First-principles data

1. hexagonal FePt2 in P-62m, hexagonal, (10-10) surface plane, film thickness 12.7 Å: HSE06 calculated E_gap 0.00 eV
2. Ca3Zn4 in C2/m: r²SCAN electronic density of states near the Fermi level (within about 0.4 eV) 0.642 states/eV per atom
3. orthorhombic Ta4W3Ir in Pmmm, orthorhombic, Nb replacing Ta (next to 2 Ir and 6 W), 1-in-16 replacement: r2SCAN-L electronic density of states near the Fermi level (within about 0.4 eV) 0.525 states/eV per atom
4. hexagonal CsIrS2 in P63/mmc, hexagonal: r2SCAN+D3(BJ) calculated largest E_g near the Fermi energy 1.527 eV, calculated HOMO-LUMO energy gap ΔE_HL 1.527 eV
5. monoclinic Cu8In3Sn in Cm, monoclinic, neutral In-site vacancy (next to 12 Cu, 1 In and 3 Sn), 36-atom supercell: PBEsol+D3(BJ) electronic density of states near the Fermi level (within about 0.4 eV) 0.304 states/eV per atom
6. scandium oxybromide, Lu replacing Sc in a sheet, 1-in-8 replacement: MACE-MPA-0+D3(BJ) (machine-learned potential) ΔE_sub -0.58 eV
7. orthorhombic Mg3RuPd2In2Ge in Amm2, orthorhombic: PET-OMat-S (machine-learned potential) Voigt–Reuss–Hill shear modulus 30.06 GPa, aggregate Young's modulus Y (VRH) 80.53 GPa, highest zone-center phonon frequency of the computed cell 260.6 cm^-1, enthalpy of mixing ΔH_mix from the P-62m end members Mg3RuPd2Ge3 and Mg3RuPd2In3 -11.08 meV/atom, Voigt-Reuss-Hill Poisson ratio ν_VRH 0.339, polycrystalline longitudinal sound velocity 4.199 km s⁻¹
8. monoclinic Fe4CoPt3 in C2/m, monoclinic, Pd replacing Pt (next to 4 Co and 8 Fe), 1-in-12 replacement: r²SCAN (remark: doubtful: the cells may differ in a second way, such as a distortion that only some of them made, so their differences needn't come from the stated change) unit cell dimension a 5.489 Å, b-axis length 5.496 Å, c 7.594 Å, average distance from the dopant site to its 12 nearest neighbors 2.649 Å, per-atom volume change ΔV/V_0 -0.084 %
9. monoclinic Sr2AlGeP in P21/m, monoclinic, (010) surface plane, film thickness 12.7 Å: HSE06 electron affinity χ 2.82 eV
10. rhombohedral cadmium bromide in R-3m, rhombohedral, freestanding sheet, 3L: optB86b-vdW calculated E_gap 2.92 eV
11. IrAgCu6 in P4/mmm, neutral Cu-on-Ag antisite, 32-atom cell, from the pure elements: GGA-PBEsol defect formation energy -0.16 eV
12. hexagonal gallium telluride, Pd replacing Ga, 1-in-16 replacement: HSE06+D3(BJ) (remark: doubtful: it includes the strain energy of another functional's geometry) ΔE_sub 1.34 eV